crystal & space group & method & formation energy from the elements [eV/atom] \\
\hline
monoclinic Fe$_2$CuPtB$_4$ & No. 6 & MACE-MPA-0 (machine-learned potential) & -0.1 \\